DFT results

1. Sn2Ag5Cu5 (Pmmm, No. 47): SevenNet-0 (machine-learned potential) mean atomic volume 16.4 Å^3/atom
2. NiCu (P3m1), at 2 GPa: LDA N(E) within ~0.2 eV of EF 1.188 states/eV per atom, mean Fermi speed 2.401 10⁵ m/s, DOS spin polarization near EF -52.28 %, largest on-site spin moment 0.359 μ_B
3. In2NaAgTe4 (I-42m, No. 121), lattice fixed to that of AgCuIn2Te4: PBEsol computed band-gap energy 0.43 eV
4. TiNbSb (I4mm): HSEsol+SOC computed band-gap energy 0.00 eV
5. Cu3Mo4 (Fmmm, No. 69), uniaxial [001] strain of +1.2%: PBEsol mean atomic volume 13.7 Å^3/atom
6. BeAs2 (C2/c), +0.8% biaxial strain in the (001) plane: PBEsol strain-induced change in total energy 0.993 meV atom⁻¹, mean in-plane stress σ∥ (positive = tensile) 1.069 GPa
7. CrPt9Au2 (P4/mmm), on the lattice of CrPt9Cu2: HSE06 N(E) within ~0.4 eV of EF 0.590 states/eV per atom, DOS spin polarization near EF 3.52 %, largest on-site spin moment 3.039 μ_B
8. ordered GaP0.75Sb0.25 (I-42m, No. 121): PBEsol median of the optical transition energies 3.819 eV
9. ZrNaPO5 (C2/c, No. 15), biaxial ε∥ = +3.6%, (001) plane: DD-r2SCANH (remark: doubtful) extinction coefficient k at 193 nm 0.000
10. NiOF3 (C2/m, No. 12): r2SCAN+rVV10 mean atomic volume 12.1 Å^3/atom
11. alpha′-InAg3, uniaxial [111] strain of +3.6%: PBEsol N(E) within ~0.2 eV of EF 0.294 states/eV per atom, mean Fermi speed 12.29 10⁵ m/s, strain-induced change in total energy 8.539 meV atom⁻¹, uniaxial tensile stress (negative in compression) 3.841 GPa
12. Fe2VC (Pna2_1, No. 33): PBEsol cell length a 5.011 angstrom, unit-cell edge length b 4.462 angstrom, unit-cell edge length c 6.622 angstrom, ρ 7.833 g/cm³, mean nearest-neighbour (NN) spacing 1.979 angstrom, shortest bond length from C to its first coordination sphere 1.927 angstrom
13. Ti3NbRu3Co (P4mm): r2SCAN magnetization M 0.23 Bohr magnetons per atom
14. Ni4PtFeMn4 (P4mm, No. 99): PBEsol N(E) within ~0.2 eV of EF 0.897 states/eV per atom, DOS spin polarization near EF -22.59 %, Hill shear modulus 53.33 GPa, modulus of elasticity (Hill average) 145.0 GPa, stiffness matrix element C11 206.9 GPa, stiffness matrix element C12 187.8 GPa
15. Co2Mg4YSr (Amm2, No. 38): MACE-MPA-0 (machine-learned potential) bulk modulus B 43 GPa
16. Cu3KRb2Sb2 (R-3m, No. 166): HSE06 computed band-gap energy 1.88 eV